First-principles data

With r²SCAN+rVV10, we obtain for neutral Hf on the Zr site (Hf_{Zr}) (site 1 of 5) in tetragonal intermetallic HfZr12Zn3 [P4/mmm, tetragonal] (supercell of 32 atoms) a density of states within about 0.4 eV of the Fermi level of 0.953 states/eV per atom.

With DFT (PBEsol), we obtain for Ba substituting for La in LaRhP [I41md] (1 in 10) a density of states within about 0.4 eV of the Fermi level of 0.585 states/eV per atom.

With rev-vdW-DF2, we obtain for a neutral Hf vacancy (Vac_{Hf}) (site 1 of 2) in rhombohedral hafnium vanadium carbide (Hf4VC5) [R-3m, rhombohedral] (supercell of 30 atoms) a density of states within about 0.4 eV of the Fermi level of 0.414 states/eV per atom.

With HSE12, we obtain for Au8Ag3Al2 [Cmmm] a density of states within about 0.4 eV of the Fermi level of 0.252 states/eV per atom.

Calculations on monoclinic titanium vanadium niobium oxide (TiV2NbO8) [Pm, monoclinic] with DFT (PBEsol) (remark: doubtful: the cell isn't fully relaxed) yield a density of states within about 0.4 eV of the Fermi level of 0.371 states/eV per atom, a spin polarisation near the Fermi level of 40.94 % and a largest spin moment on one atom of 1.001 μB.

With DFT (PBEsol), we obtain for triclinic intermetallic Ti8CoRhAl6 [P1, triclinic] a density of states within about 0.4 eV of the Fermi level of 0.903 states/eV per atom and an energy of mixing from Ti4CoAl3 and Ti4RhAl3 in the Cm structure of 1.842 meV/atom.

Calculations on monoclinic intermetallic Ti3Co2Ni2Zn [Cm, monoclinic] with DFT (PBEsol) yield a density of states within about 0.4 eV of the Fermi level of 0.964 states/eV per atom, a spin polarisation near the Fermi level of 1.17 %, a largest spin moment on one atom of 0.292 μB and an energy of mixing from Ti3Co4Zn and Ti3Ni4Zn in the R-3m structure of 12.81 meV/atom.

Calculations on tetragonal intermetallic Y2IrNi [P4/mmm, tetragonal] with DFT (LDA) yield a density of states within about 0.4 eV of the Fermi level of 0.552 states/eV per atom.

Calculations on a substitutional Cr impurity at the vanadium site (Cr_{V}) in trigonal VNbCSn [P-3m1, trigonal] (site fraction 1/8) with r²SCAN+rVV10 (remark: doubtful) yield a density of states within about 0.4 eV of the Fermi level of 0.567 states/eV per atom, a spin polarisation near the Fermi level of 1.30 %, a net spin moment of the cell of 1.564 μB and a largest spin moment on one atom of 2.150 μB.

Calculations on rhombohedral copper bismuth phosphide (Cu4BiP10) [R3m, rhombohedral] with hybrid DFT (HSE06) yield a density of states within about 0.4 eV of the Fermi level of 0.138 states/eV per atom.

Calculations on a neutral C vacancy (site 1 of 2) in TaNb2CN2 [P3m1] (48-atom cell) with optB88-vdW yield a density of states within about 0.4 eV of the Fermi level of 0.339 states/eV per atom.

Calculations on a substitutional S impurity at the P site (S_{P}) in rhombohedral AsP [R-3m, rhombohedral] (site fraction 1/26) with rVV10 yield a density of states within about 0.4 eV of the Fermi level of 0.214 states/eV per atom.

Calculations on a neutral Rh vacancy in YRhPtSi2 [I-4m2] (25-atom cell) with optPBE-vdW yield a density of states within about 0.4 eV of the Fermi level of 0.480 states/eV per atom.

With DFT (r2SCAN), we obtain for tetragonal intermetallic LaIrAl6 [P4/mmm, tetragonal] a density of states within about 0.4 eV of the Fermi level of 0.308 states/eV per atom.

With rev-vdW-DF2, we obtain for a neutral Al vacancy in Ti4AlSnC2 [P-6m2] (32-atom cell) a density of states within about 0.4 eV of the Fermi level of 0.535 states/eV per atom.

With GAM, we obtain for a substitutional Pb impurity at the Mg site (Pb_{Mg}) in tetragonal intermetallic Mg2YPd5 [I4/mmm, tetragonal] (site fraction 1/8) a density of states within about 0.4 eV of the Fermi level of 0.364 states/eV per atom.

With DFT (PBEsol), we obtain for a substitutional Zr impurity at the Ti site (Zr_{Ti}) in monoclinic intermetallic TiAl7 [P2/m, monoclinic] (site fraction 1/4) a density of states within about 0.4 eV of the Fermi level of 0.466 states/eV per atom.

With AM05, we obtain for monoclinic intermetallic Sr2CaPt8Pd [C2/m, monoclinic] a density of states within about 0.4 eV of the Fermi level of 0.622 states/eV per atom.

With hybrid DFT (HSE06), we obtain for a neutral Cu vacancy (site 3 of 4) in Cu8In3Sn [P3m1] (36-atom cell) a density of states within about 0.4 eV of the Fermi level of 0.223 states/eV per atom.

With DFT (PBEsol), we obtain for cubic rhodium tin antimonide (Rh6SnSb) [Fm-3m, cubic] a density of states within about 0.4 eV of the Fermi level of 0.987 states/eV per atom.

Calculations on Heusler Co2MnGa [Fm-3m] with BEEF-vdW yield a density of states within about 0.4 eV of the Fermi level of 0.801 states/eV per atom, a spin polarisation near the Fermi level of 40.08 % and a largest spin moment on one atom of 2.796 μB. Experiment gives it an ordered moment of 3 μB (L21, for Mn).

With hybrid DFT (HSE06), we obtain for a substitutional Ag impurity at the Cu site (Ag_{Cu}) in orthorhombic zirconium copper phosphide (Zr2CuP) [Amm2, orthorhombic] (site fraction 1/7) a density of states within about 0.4 eV of the Fermi level of 0.446 states/eV per atom.

Calculations on a neutral Hf vacancy (next to 3 Ge and 10 Hf) in Hf3Ge [P1] (32-atom cell) with r²SCAN+SOC yield a density of states within about 0.4 eV of the Fermi level of 0.828 states/eV per atom.

With r²SCAN+rVV10, we obtain for Ir substituting for Pt (4-fold site) in Y2Pt3CuGe4 [C222] (1 in 9) a density of states within about 0.4 eV of the Fermi level of 0.421 states/eV per atom.